Computed values

NMe3 adsorbed on β-Si3N4(0001) with 6.0 F and 6.0 NH per nm², non-dissociative adsorption, θ = 0.67 nm⁻²
functional: RPBE-D3//r²SCAN+rVV10
remark: not checked against measurements
adsorption energy (negative if bound): -0.50 eV

Ne + Cd system (two neutral atoms in free space), head-on impact, CM-frame energies, lowest electronic state obtained
functional: scalar-relativistic Hartree-Fock
remark: not checked against measurements
minimum approach distance at an energy of 1000 eV: 0.4927 angstrom
minimum approach distance at an energy of 3000 eV: 0.3234 angstrom

amorphous InGaZnO4 with a low mass density of 5.53 g cm⁻³, O atom (bonded to 1 In, 1 Ga and 2 Zn; 3.87 Å from the defect) at interstitial H (charge -1; as H on metal; nearest metals Zn at 1.8 Å, In at 1.9 Å, Zn at 2.5 Å, Ga at 2.8 Å and In at 3.1 Å)
functional: r2SCAN
remark: not checked against measurements; a learned potential made the glass; usually not the lowest form at this charge; without the cell's charged background, about 0.2 eV higher per unit of positive charge; with the core hole its sign may differ
O 1s binding energy shift in the initial-state approximation, relative to the O mean in the pristine film: 0.19 eV
change in the atom's initial-state O 1s binding energy on introducing the defect: 0.04 eV

wurtzite AlN with Ca on 16.7% of the cation sites and Ti on 16.7% of the cation sites, (0001) film at +3% biaxial strain, one quasi-random Al32Ca8Ti8N48 cell
functional: r²SCAN+rVV10
mean BEC of Al perpendicular to c: 2.68 e
mean Z*zz of Al (z ∥ c): 2.83 e
mean BEC of Ca perpendicular to c: 2.16 e
mean Z*zz of Ca (z ∥ c): 2.30 e
mean BEC of Ti perpendicular to c: 3.39 e
mean Z*zz of Ti (z ∥ c): 3.71 e